Simulation summary

Formula; Space group; Case; Theory; Remark; Result
H3PO4-induced splitting of Ti(OH)2F-OTi(OH)3 (TiO2 model cluster) at its Ti–O bond under aqueous conditions; -; 3 additional explicit water molecules, 1 M etchant, pathway in which the metal first binds the incoming group; ωB97M-V/C-PCM//B3LYP-D4; "this method missed its lab check; includes the metal's uptake of water; the metal may hold too few waters; forms with a further bridge, which can be much lower, were left out"; "free energy of the pre-reaction complex with respect to the isolated reactants at 25 °C 11.4 kJ mol⁻¹; Gibbs energy of activation Δ‡G for TS1 measured from the isolated reactants (formation of the Ti-O bond, 25 °C) 0.3 kJ mol⁻¹; Gibbs free energy of the first intermediate (bond intact, new non-water ligand on the metal) relative to the separated reactants at 25 °C -28.6 kJ mol⁻¹; ΔG(separated reactants → TS2) at 25 °C (H transfer) 4.6 kJ mol⁻¹; ΔG of the second intermediate vs. separated reactants (bond intact, new ligand other than H2O on the metal, 25 °C) -13.3 kJ mol⁻¹; Gibbs free energy change from the separated reactants to the product complex at 25 °C 11.7 kJ mol⁻¹"
Ni(CH3N(CH3)CH2C(CH3)O)(dmap) adsorbed on Al/Ni-terminated NiAl(110); -; dmap: 1-dimethylamino-2-propoxide; rev-vdW-DF2; this method missed its lab check; formation energy referenced to solid Ni and gas-phase CH4, H2O, NH3 and H2 7.50 eV
In-Ga-Zn oxide (amorphous, 4:2:3 metal atomic ratio); -; "O atom (bonded to 1 In and 3 Zn; 3.33 Å from the defect) at interstitial H (charge -1; as a hydroxyl; nearest metals Zn at 2.3 Å, Zn at 2.5 Å, Zn at 2.7 Å, In at 2.7 Å and In at 2.8 Å)"; r2SCAN; "not checked against measurements; a learned potential made the glass; it may ionize in a larger cell; metals trap two of the electrons, and in HSE06 such forms are almost never as stable as charge +1; without the cell's charged background, about 0.2 eV higher per unit of positive charge; with the core hole its sign may differ"; "O 1s XPS binding energy shift (initial-state approximation) referenced to the mean of all O sites in the defect-free film -0.29 eV; initial-state contribution to the O 1s binding energy shift, referenced to the same atom with no defect present 0.21 eV"
PF2 adsorbed on Al/Ir-terminated IrAl(110); -; -; rev-vdW-DF2; -; "total net Bader charge summed over the adsorbate atoms -0.07 e; work function change upon adsorption at one adsorbate per 1.02 nm² 0.15 eV; maximum harmonic vibrational wavenumber of the adsorbate 793 cm⁻¹"
gaseous Hf(NMe2)(OH)3; -; name: (dimethylamido)trihydroxohafnium; ωB97M-V//ωB97X-D3(BJ); -; "N 2p AO contribution to the ionized MO (vertical ionization) 68 %; H 1s AO contribution to the ionized MO (vertical ionization) 18 %; Hf 5d AO contribution to the ionized MO (vertical ionization) 6 %; root-mean-square (RMS) radius of the orbital from which the electron is removed in vertical ionization 1.6 angstrom"
InGaZnO4; P2/m; N on O's site next to N on O's site, Ga and Zn ordered in rows, charge +3, spin 1/2, on the O site with 2 Ga and 2 Zn at a mean 1.99 Å and the O site with 1 Ga and 3 In at a mean 2.15 Å, about Cs symmetry; PBEsol on HSE06 geometries; -; "N↑ − N↓ summed over all Ga atoms 0.05 electrons; N↑ − N↓ summed over all In atoms 0.04 electrons; N↑ − N↓ summed over all N atoms 0.72 electrons; N↑ − N↓ summed over all O atoms 0.13 electrons; N↑ − N↓ summed over all Zn atoms 0.05 electrons"
monoclinic HfO2; -; W in an interstitial position, charge +1, spin 1/2, about C1 symmetry, nucleus: Hf with 7 O at 2.07 to 2.31 Å and 1 W at 2.59 Å, 2.59 Å from the atom with the most spin; DD-PBE0 on HSE06 geometries; -; Voronoi atomic spin population ρ 0.010 electrons
a-In-Zn-O (cation ratio In:Zn = 1:3); -; O atom (neighbours Zn at 1.90 Å (which has 4 O), Zn at 2.04 Å (4 O), In at 2.14 Å (5 O), In at 2.19 Å (6 O)), quenched sample no. 2, free of defects, convolved with a 1 eV broadening function, energies calibrated on the observed peak of ZnO; r²SCAN with a full core hole; "not checked against measurements; a learned potential made the glass"; "X-ray absorption cross-section σ at O K-edge peak 1 of 3 0.84 Mb; X-ray absorption cross-section σ at the 2nd of 3 O K-edge peaks 1.01 Mb; oxygen K-edge X-ray absorption cross section at peak 3 of 3 0.38 Mb"